DFT-r2SCAN run on AgPt(10-10) (P-3m1), 9.6 Å thick (remark: doubtful: the cells may differ in a second way, such as a distortion that only some of them made, so their differences needn't come from the stated change) finished: surface energy = 1.24 J/m2
rVV10 run on SSeTe2Zr2 (Pm), nanosheet, number of layers: 2 finished: near-Fermi-level density of states (DOS, window half-width ≈ 0.2 eV) = 0.211 states/eV per atom
r²SCAN+D3(BJ) run on TaNb2Ge6 (C222), (001) surface, 13.5 Å film finished: WF = 4.29 eV
DFT-r2SCAN run on CdMgTe2(0 1 0) (Cm), 6.9 Å thick finished: E_vac − E_CBM = 3.31 eV
DFT-PBEsol run on Nb2Si6W (C222) finished: near-Fermi-level density of states (DOS, window half-width ≈ 0.4 eV) = 0.312 states/eV per atom, G_VRH = 155.8 GPa, Young's modulus (Voigt–Reuss–Hill average) = 371.7 GPa, Hill-averaged Poisson ratio = 0.193, longitudinal sound speed in the polycrystalline material = 7.599 km s⁻¹, shear sound speed (polycrystalline) = 4.687 km s⁻¹
GW (G0W0 from r²SCAN) run on AsLi3(0001) (P6_3/mmc), 7.8 Å thick finished: theoretical band gap = 2.61 eV
optB88-vdW run on NbO4V(0 1 0) (Cmm2), 10.0 Å thick finished: near-Fermi-level density of states (DOS, window half-width ≈ 0.2 eV) = 0.435 states/eV per atom, spin polarization near the Fermi level = 91.10 %, maximum atom-resolved spin moment = 1.580 μB
DD-r²SCANH run on Br2I4Sn3 (P-3m1), selenium replacing bromine (Se_Br), x_Se = 25% (remark: doubtful: the moment doesn't fit the electron count, so bands are partly filled on this k-mesh) finished: theoretical max. energy gap near EF = 1.131 eV, theoretical electronic gap between occupied and empty levels = 0.000 eV, net spin magnetic moment per cell = 0.555 μB, maximum atom-resolved spin moment = 0.183 μB
HSE06+D3 run on Cl6HgPt (C2/m), nanosheet, number of layers: 3 finished: theoretical band gap = 2.53 eV
DFT-HSE06 run on BaCaPb(1 0 1) (P4/nmm), 13.3 Å thick finished: ionisation energy = 3.79 eV
vdW-DF2 run on Ag7Zn2Ga2 (Imm2), (010) surface, 17.6 Å film (remark: doubtful: it includes the strain energy of another functional's geometry) finished: surface energy = 0.28 J/m2
DFT-r2SCAN run on Cr2O8Sr3(1 0 0) (C2), 4.3 Å thick finished: E_vac − E_CBM = 2.60 eV
PET-OMat-S (machine-learned potential) run on IrNi4Zn5 (P4/mmm) finished: average volume per atom = 12.4 Å³ per atom
DFT-HSE06 run on Fe2TiO5 (C2/c), Ta substituting for Ti, 1 in 4 (remark: doubtful: it includes the strain energy of another functional's geometry) finished: substitution energy = 0.94 eV
SOGGA run on Au2InSb (Pm), neutral vacancy on the gold sublattice (V_Au) (next to 2 Au, 4 In and 2 Sb), 32 atoms/cell finished: near-Fermi-level density of states (DOS, window half-width ≈ 0.4 eV) = 0.406 states/eV per atom
DFT-PBEsol run on F6PdRu (R-3) finished: cell length a = 5.023 Å, c-axis lattice parameter = 14.08 Å, D_calc = 5.206 g/cm^3, average nearest-neighbour interatomic distance = 1.948 Å, shortest nearest-neighbor distance = 1.921 Å
GAM run on C2GeTi4Zn(11-20) (P-6m2), 7.6 Å thick finished: near-Fermi-level density of states (DOS, window half-width ≈ 0.2 eV) = 0.644 states/eV per atom
BEEF-vdW run on BeAg2GeTe4 (Fmm2) finished: average volume per atom = 30.3 Å³ per atom
DFT-r2SCAN run on Lu5OSn3 (Fmmm), neutral vacancy on the oxygen sublattice (V_O), 36-atom host supercell, chemical potentials taken from the elemental phases finished: energy of formation = 6.66 eV
HISS run on F6LiV(0 1 0) (C2/m), 10.8 Å thick finished: E_vac − E_CBM = 6.66 eV
r²SCAN+SOC run on PtSr2Zn (P2_1/m) finished: near-Fermi-level density of states (DOS, window half-width ≈ 0.2 eV) = 0.518 states/eV per atom
optB88-vdW run on AgF6TlV (F-43m) finished: near-Fermi-level density of states (DOS, window half-width ≈ 0.4 eV) = 0.468 states/eV per atom, spin polarization near the Fermi level = 99.77 %, maximum atom-resolved spin moment = 0.957 μB
DFT-r2SCAN run on alpha-BW (I4_1/amd) finished: near-Fermi-level density of states (DOS, window half-width ≈ 0.2 eV) = 0.289 states/eV per atom
r²SCAN+rVV10 run on GeMgMn(1 0 0) (P4/nmm), 3.8 Å thick finished: net magnetization = 1.20 μB/atom